Calculated properties

[r2SCAN+rVV10] Li-substituted m-phase Hf0.5Zr0.5O2 (P21/c) with a Li cation fraction of 6.25% and a compensating O-vacancy fraction of 4.69%, zero pressure, one Hf15Zr15Li2O61 SQS: average clamped static dielectric constant = 17.6, lowest principal static dielectric constant at constant strain = 15.3, intermediate principal value of the clamped static dielectric tensor = 18.4, largest eigenvalue of the static dielectric tensor at fixed strain = 19.1
[r²SCAN] Cu(111)/bcc Ta(110) CSL heterointerface containing Re, one impurity atom per 0.78 nm², near-coincidence match of 14:10 surface cells, in-plane rotation 10.2°, misfit accommodated by straining the tantalum 3.1% and -2.7% (remark: this method missed its lab check; an idealized interface, with no sites tried inside the Ta; the conductor would break within itself first): Rice-Wang embrittlement energy per solute atom, signed negative for embrittlers and positive for cohesion enhancers, solute ending up on the Ta fracture surface = 0.45 eV, change in work of separation per unit area (solute on the Ta fracture surface) = 0.09 J m⁻²
[GGA-PBEsol] rutile TiO2 with 1 In for Ti and 1 interstitial H in 16 formula units, lowest arrangement found, stress-free, space group P1, the ideal rutile cell's axes a ≤ b, single domain at 0 K and fixed strain (remark: the same calculation in r2SCAN+rVV10 missed its lab check; the rutile cell can't hold a distortion that may lower it; the cell is polar, so this may be a frozen ferroelectric's response; undoped rutile TiO2 comes out much too soft): average total (electronic + ionic) dielectric constant = 240, static dielectric constant ε_0 in the a direction = 156, static dielectric tensor component ε_bb = 195, static permittivity parallel to the c axis = 368
[LDA on r2SCAN+rVV10 geometries] a free-standing (111) film of 6 cation layers cut from polar orthorhombic (Pca21) HfO2, polar axis c, 1×2 cell, with 2 × (OH⁻ added on the positive face and H⁺ added on the negative face), doped with 1 Si for Hf per 90 Å² cell, dopants in the outermost cation layer at the polarization's positive face (remark: not checked against measurements): reaction energy for Si doping from alpha-cristobalite, expelling monoclinic-phase HfO2 = 0.168 eV per Si